We ran r2SCAN on La2ScTiS6 (P21/c) and found that its b-axis hole effective mass is 6.3 m_0, its m* of holes at 3° from the c-axis is 11 m_0 and its mh* (3° from a*) is 27 m_0.

We ran r2SCAN on Na2Ga2O2SeS (Pm) and found that its b-axis hole effective mass is 0.27 m_0, its hole band mass in a direction inclined at 6° to [100] is 5.9 m_0 and its mh* (6° from c*) is 8.9 m_0.